| formula | symmetry | method | absorption threshold for vertical transitions at α = 1 μm⁻¹ [eV] | computed absorption threshold measured from the band-gap energy [eV] | absorption threshold for vertical transitions at α = 10 μm⁻¹ [eV] | optical absorption coefficient for vertical transitions at a wavelength of 589 nm [per μm] | ideal solar conversion efficiency of a 0.5 micron thick PV cell without phonon-assisted absorption [%] |
|---|---|---|---|---|---|---|---|
| SiS2 | Pna21 | r²SCAN shifted to the HSE06 gap | 4.32 | 0.14 | 4.51 | 0.00 | 0.0 |
| FrY(CO3)2 | C2/c | r²SCAN shifted to the HSE06 gap | 6.59 | 0.56 | 7.47 | 0.00 | 0.0 |
| Fr2MnS2 | Ibam | r²SCAN+rVV10 shifted to the HSE06 gap | 3.23 | 0.29 | 3.73 | 0.00 | 2.3 |
| strontium manganese oxide Sr₇Mn₄O₁₃ | P2₁/c | r²SCAN+U shifted to the HSE06 gap | 3.66 | 0.02 | 4.47 | 0.00 | 0.6 |